Crystal	Space group	Case	Method	Remark	Result
reaction Mo(C6H6)2* → Mo(cyclo[CCHCHCHCHCH])(C6H6)* + H* on Si-terminated tetragonal MoSi2(112)	-	-	optB88-vdW//rev-vdW-DF2	the same calculation in rev-vdW-DF2 missed its lab check; the barrier may be too low, as DFT didn't follow the whole path; the barrier may be far too high, as the top wasn't joined to the reactant; no saddle, as the path falls straight to the products	energy barrier of the proposed pathway from the adsorbed reactant 0.62 eV; maximum energy along the proposed reaction path, relative to the gas-phase reactant -0.53 eV
beta-Ga2O3	C2/m	N on O's site next to a vacancy of O, on the O site with 4 Ga neighbours at a mean 2.01 Å and the O site with 4 Ga neighbours at a mean 2.01 Å, net spin 1 μB at charge +2 and 0 μB at charge +1, in a metastable form at charge +2	HSE	such barriers missed their lab check, and real ones can be far lower	classical e⁻ capture barrier (CCD curve crossing, q_initial = +2) 0.52 eV; Marcus barrier for electron capture in charge state +2 0.52 eV
fluorinated monoclinic HfO2(001) surface with 7.6 bridging F atoms per nm²	-	surface O atom (bonded to 2 Hf, and to Si of the adsorbate; 0.1 Å below the adsorbate-free surface's top heavy atom) beside reacted SiF4 (split into F3Si (on Hf and O) and F (on Hf)), adsorbate coverage of 0.95 per nm²	HSE06 ΔSCF on r2SCAN+rVV10 geometries	its lab check passed, but had no case like this; one of several forms of this termination; the surface is metastable, as it has a lower form; other products may be lower	O 1s BE (vs. E_vac of the adsorbate-free surface, one-point calibration to experiment) 538.19 eV; ΔBE(O 1s) vs. the substrate peak 1.71 eV
low-density non-crystalline InGaZnO4 (mass density 4.75 g/cm³)	-	In atom (bonded to 5 O; 2.74 Å from the defect) at an O vacancy (charge 0; the missing O was bonded to 2 In and 1 Ga; nearest metals In at 1.5 Å, Ga at 1.7 Å, Zn at 2.5 Å, In at 2.7 Å and Ga at 3.0 Å)	LAK on r2SCAN geometries	such values missed their lab check, which had only other elements; a learned potential made the glass; includes a lasting rearrangement of the glass	quadrupole coupling constant C_Q of ¹¹⁵In 383 MHz
a-In-Zn-O (cation ratio In:Zn = 2:1)	-	O atom (neighbours Zn at 1.98 Å (which has 4 O), In at 2.10 Å (6 O), Zn at 2.11 Å (5 O), In at 2.15 Å (7 O)), pristine structure from quench run 4	HSE06 ΔSCF on r2SCAN geometries	not checked against measurements; a learned potential made the glass	oxygen 1s core-level binding energy minus its mean value in the film without defects -0.25 eV
bare tetragonal SrTiO3(001), SrO-ended	-	ordered monolayer of the alcohol C12H26O (R-OH → RO* + H*, R = dodecyl, H* on a surface anion), packing density 4.95 molecules/nm², 3 per supercell	r2SCAN+rVV10 on rev-vdW-DF2 geometries	not checked against measurements	grafting energy per molecule from the vapour onto the ungrafted surface (favourable when negative) -2.28 eV
the reaction SiH(CH3)3* → Si(CH3)3* + H* on Ir(111) precovered with 7.8 Si per nm²	-	1.03 nm² cell	harmonic transition-state theory on RPBE//rev-vdW-DF2	may be too fast, as any rise to the separated fragments isn't counted; the reactant is unbound in this method, so this means little	log10 of the rate constant of the forward reaction in s⁻¹ at 200 °C 8.4; log10 of the rate constant of the forward reaction in s⁻¹ at 300 °C 9.0; log10 of the rate constant of the forward reaction in s⁻¹ at 400 °C 9.4
a-InGaZnO (In:Ga:Zn = 10:1:1)	-	O atom (neighbours In at 2.11 Å (which has 5 O), In at 2.20 Å (6 O), In at 2.24 Å (6 O), In at 2.27 Å (6 O)), melt-quench model no. 5, without defects, 1 eV smearing, energy calibration from the experimental ZnO peak position	LAK with a full core hole on r2SCAN geometries	not checked against measurements; a learned potential made the glass	X-ray absorption cross-section σ at O K-edge peak 1 of 3 1.09 Mb; O K-edge absorption cross section at the 2nd of 3 peaks 0.69 Mb; O K-edge NEXAFS cross section at the 3rd of 3 maxima 0.77 Mb
monolayer MoS2, with one top S in 16 missing	-	reaction ZnEt2 → ZnEt* + Et* (dissociative adsorption), 1.40 nm² simulation cell	HSE06-D3(BJ)//r2SCAN+rVV10	not checked against measurements; a structure isn't fully relaxed	E(product) − E(separated reactants) -0.01 eV
H in-diffusion at Al-terminated RuAl(100)	-	9.8 at./nm² of adsorbed H (7 per simulation cell), weakest-bound atom migrating from the shallower (≤ 2.15 Å) to the deeper (2.15–4.3 Å) subsurface region, most stable site in each, others as surface spectators	rev-vdW-DF2	not checked against measurements; not the effective barrier, as the route passes a lower minimum that would trap the atom	ETS − EIS without zero-point energy 0.21 eV
periclase (MgO)	-	substitutional B on the O site (B_O), charge state 0, 3 unpaired spins	HSE06 (partly with r2SCAN force constants) + T-matrix and Boltzmann transport	the same calculation in r2SCAN missed its lab check; leaves out scattering by the defect's spin or reorientation	κph (T = 300 K, n_def = 1 × 10¹⁷ cm⁻³) 54.9 W/(m·K); κL at room temperature with 1 × 10¹⁸ defects/cm³ 54.8 W/(m·K); κL at room temperature with 1 × 10¹⁹ defects/cm³ 53.8 W/(m·K); 300 K lattice thermal conductivity at a defect density of 1E20 cm-3 46.9 W/(m·K); κ_lat(300 K) at a defect concentration of 1×10²¹ cm⁻³ 29.0 W/(m·K)
Ta4N5	I4/m, #87	substitutional Ir on the Ta site (Ir_Ta)	optB86b-vdW on r2SCAN geometries	not checked against measurements	defect formation energy of dissolved Ir, chemical potentials fixed by bulk Ir and bulk Ta 5.69 eV